{"formula": "CsHg(NO3)Cl2", "sg": "P63/mmc", "xc": "r²SCAN", "electron density-of-states effective mass [m0]": 1.2, "CB effective density of states at 300 K [per cm³]": 3.1e+19, "spacing of the two lowest CBs [eV]": 0.18, "density-of-states mass m_d* for holes [m0]": 27, "valence-band effective DOS at 300 K [per cm³]": 3.6e+21, "energy separation between the two highest valence bands [eV]": 0.00}
{"formula": "orthorhombic BaPt2Ga4", "sg": "Immm", "xc": "r²SCAN", "gallium 4p occupation number per atom": 2.2, "Ga 4p-band center vs. E_F (occupied states) [eV]": -3.38}
{"formula": "hexagonal CoAuS2", "sg": "P63/mmc", "xc": "r²SCAN", "11 component of the elastic stiffness tensor in Voigt notation [GPa]": 173, "12 component of the elastic stiffness tensor in Voigt notation [GPa]": 56.4, "13 component of the elastic stiffness tensor in Voigt notation [GPa]": 71.8, "33 component of the elastic stiffness tensor in Voigt notation [GPa]": 368, "44 component of the elastic stiffness tensor in Voigt notation [GPa]": 25.1}
{"formula": "monoclinic ordered Mg0.5Cd0.5GeO3", "sg": "C2/c", "xc": "r²SCAN", "energy separation between the two highest valence bands [eV]": 0.18}
{"formula": "Ruddlesden–Popper Ba3Zr2O7", "xc": "r2SCAN shifted to the HSE06 gap", "energy at which direct absorption first reaches 1 per micrometre [eV]": 5.19, "calculated absorption onset relative to the band gap [eV]": 0.50, "energy at which direct absorption first reaches 10 per micrometre [eV]": 5.62, "absorption coefficient at 589 nm from direct transitions [per μm]": 0.00, "η_max of an ideal 0.5 μm thick solar cell (direct transitions only) [%]": 0.0}
{"formula": "La2ONAt", "sg": "C2/m", "xc": "HSE06", "calculated smallest direct gap [eV]": 3.25, "calculated E_g^SOC [eV]": 2.97, "calculated E_g^dir (with SOC) [eV]": 3.00}
{"formula": "orthorhombic AlSbSe3", "sg": "Cmc21", "xc": "r2SCAN+rVV10", "remark": "elastically unstable", "density [g/cm³]": 4.65}
{"formula": "BaSr2Zn2Ga2", "sg": "R-3m", "xc": "r2SCAN+rVV10", "DOS(E_F) [per eV per atom]": 0.65}
{"formula": "TiCuAuIn", "sg": "F-43m", "xc": "r²SCAN", "absolute value of the spin moment μ_S at the Ti site (SOC included) [μ_B]": 0.45}
{"formula": "triclinic BaAg5S4", "sg": "P-1", "xc": "r2SCAN+rVV10", "44 component of the elastic stiffness tensor in Voigt notation [GPa]": 16.2, "55 component of the elastic stiffness tensor in Voigt notation [GPa]": 15.5, "66 component of the elastic stiffness tensor in Voigt notation [GPa]": 14.6, "14 component of the elastic stiffness tensor in Voigt notation [GPa]": 10.6, "15 component of the elastic stiffness tensor in Voigt notation [GPa]": -3.3, "16 component of the elastic stiffness tensor in Voigt notation [GPa]": -10.1}
{"formula": "LaFe2GeN", "sg": "Cmcm", "xc": "r²SCAN", "PDOS(E_F) of lanthanum 5d orbitals per eV per atom of La": 0.037, "PDOS(E_F) of lanthanum 4f orbitals per eV per atom of La": 0.009, "PDOS(E_F) of iron 3d orbitals per eV per atom of Fe": 0.11, "PDOS(E_F) of germanium 4s orbitals per eV per atom of Ge": 0.003, "PDOS(E_F) of germanium 4p orbitals per eV per atom of Ge": 0.020, "PDOS(E_F) of nitrogen 2p orbitals per eV per atom of N": 0.018}
{"formula": "orthorhombic CH4O2N2", "sg": "P212121", "xc": "r2SCAN+rVV10 shifted to the HSE06 gap", "energy at which direct absorption first reaches 1 per micrometre [eV]": 7.25, "calculated absorption onset relative to the band gap [eV]": 0.01, "energy at which direct absorption first reaches 10 per micrometre [eV]": 7.41, "absorption coefficient at 589 nm from direct transitions [per μm]": 0.00, "η_max of an ideal 0.5 μm thick solar cell (direct transitions only) [%]": 0.0}
{"formula": "orthorhombic CeY2Pb7", "sg": "Cmmm", "xc": "r²SCAN", "nearest-neighbour Pb–Pb distance [Å]": 3.22, "distance between the nearest yttrium and lead atoms [Å]": 3.30, "distance between the nearest cerium and lead atoms [Å]": 3.33}
{"formula": "orthorhombic YMg14Ni", "sg": "Amm2", "xc": "r²SCAN", "bare conduction-electron plasma energy E_p [eV]": 4.13, "lowest unscreened intraband plasma energy over electric-field directions [eV]": 3.15, "energy of the lowest-lying plasmon [eV]": 11.09, "−ε′/ε″ (633 nm)": 1.5, "solar absorptance of an opaque sample [%]": 18, "T_vis of a 10 nm film [%]": 22}
{"formula": "TbRhIn5", "sg": "P4/mmm", "xc": "r²SCAN", "450 nm reflectance [%]": 60, "550 nm reflectance [%]": 58, "633 nm reflectance [%]": 58, "650 nm reflectance [%]": 59}
{"formula": "monoclinic Cs3PrTm2Se6", "sg": "C2/m", "xc": "HSE06", "remark": "4f levels left out", "calculated smallest direct gap [eV]": 3.01}